First-principles data

At the DFT (r2SCAN) level, CdCoO2 [No. 166] shows a total magnetic moment per atom of 0.00 μB per atom.
According to r²SCAN+rVV10, CaAlSbTe (20-21) [No. 186] (remark: may be polar) has an E_surf of 0.63 J/m2.
According to HSE06+D3, MgCdGe2N4 [No. 7] has a theoretical Eg^dir of 3.41 eV, a theoretical band gap with SOC of 3.17 eV, a crystal density of 5.81 g/cm³ and a signed distance to the hull of all other phases (positive above) of 19 meV/atom.
According to hybrid DFT (HSE06), AlGeTe [No. 166] has a theoretical VBM–CBM gap of 1.08 eV.